DFT results

Crystal & Space group & Method & Rigidity modulus [GPa] & Young's modulus of elasticity [GPa] \\
\hline
Al5 Cu1 Zr2 & Pbam & r2SCAN meta-GGA & 88 & 210 \\